Crystal & Space group & Functional & Remark & Excess enthalpy over a mechanical mixture of P4mm K$_2$Na$_2$SeTe and P4mm Cs$_2$Na$_2$SeTe [meV/atom] \\
\hline
CsK$_3$Na$_4$Se$_2$Te$_2$ & I4mm & DFT-HSE06 & doubtful: it includes the strain energy of another functional's geometry & 5.811 \\
CsKNa2SeTe & P4mm & DFT-HSE06 & doubtful: it includes the strain energy of another functional's geometry & 6.687 \\